When O vacancy near the amorphous La$_2$O$_3$/amorphous HfO$_2$ interface (within a-La$_2$O$_3$, 5.7 Å beyond interface 1, first shell of 4 La) is calculated with r²SCAN (remark: one site in one model; a metastable level in HSE06; the glass itself may hold the carrier; a lower electronic state wasn't relaxed; a nearby site is lower; a lower state of another sort isn't counted; not converged with the cell's size; the same calculation in HSE06 missed its lab check), the transition level above valence band of amorphous La2O3 (+1/0) is 3.39 eV.
We ran TASK on O-deficient site (V_O) with added N close to the a-La$_2$O$_3$/a-SiO$_2$ interface (z = 0.5 Å into amorphous La$_2$O$_3$, with z = 0 at interface 1) (remark: one site in one model; the glass itself may hold the carrier; includes a wider rearrangement of the stack; the same calculation in HSE06 missed its lab check) and found that its transition level above valence band of amorphous La2O3 (+2/+1) is 0.88 eV.